First-principles data

Task: estimate the r2SCAN+U+rVV10 result for MnSeO4 (manganese selenate) (R-3, #148).
Answer: density 4.14 g/cm³ and energy above competing phases 177 meV/atom
Experimentally, MnSeO4 (α, NiSO4 type, Cmcm) has a density of 4.311 g/cm³ (X-ray density).

Task: estimate the DFT-r2SCAN result for the (10-10) surface of MgAl2Ge2 (P-3m1).
Answer: work function 3.57 eV

Task: estimate the r2SCAN+rVV10 result for GeSi2 (Pbam, #55).
Answer: theoretical band gap 1.09 eV

Task: estimate the DFT-r2SCAN result for the (100) surface of HfTiO4 (Pca21) (on: cation) (remark: with the H2O split).
Answer: adsorption energy of H2O on a metal or metalloid ion -1.88 eV and adsorption energy of H2O on a metal or metalloid ion less that of NH3 -0.27 eV

Task: estimate the r2SCAN+rVV10 result for HfTaGa6 intermetallic (P4/mmm, #123).
Answer: bulk modulus 132 GPa

Task: estimate the DFT-r2SCAN result for the (10-11) face of YZrRe3Os intermetallic (P-6m2, #187).
Answer: surface energy 2.67 J/m2

Task: estimate the DFT-HSE06 result for the magnesium cadmium beryllium sulfide Mg2Cd5Be3S10 (I-4, #82).
Answer: theoretical band gap 3.35 eV

Task: estimate the DFT-r2SCAN result for Mn2Ni3Ga intermetallic (I4/mmm, #139).
Answer: bulk modulus 159 GPa

Task: estimate the r2SCAN+rVV10 result for Lu2Pd intermetallic (I4/mmm, #139).
Answer: energy of formation -0.58 eV/atom

Q: What does DFT-r2SCAN give for the (10-10) face of Y2CSe (P6_3/mmc, #194)?
A: The surface energy is 1.01 J/m2.

Q: What does r2SCAN+rVV10 give for Tb6PtI10 (P-1)?
A: The volume is 37.2 Å³/atom.

Task: estimate the DFT-HSE06 result for the yttrium zirconium oxide Y2Zr5O13 (P-1, #2).
Answer: theoretical band gap 5.57 eV

Task: estimate the DFT-r2SCAN result for the (010) face of mercury cadmium zinc sulfide Hg2CdZnS4 (Pmm2, #25).
Answer: surface energy 0.46 J/m2

Task: estimate the DFT-HSE06 result for the potassium tungsten telluride KWTe2 (P-1, #2).
Answer: theoretical least direct gap 0.98 eV and theoretical band gap with spin-orbit coupling 0.82 eV

Task: estimate the r2SCAN+U result for the strontium aluminum vanadium oxide Sr2AlV2O9 (P2_1/m, #11).
Answer: bulk modulus 54 GPa

Q: What does DFT-r2SCAN give for LaCoGa intermetallic (Pnma, #62)?
A: The shear modulus is 40 GPa and the Young's modulus is 98 GPa.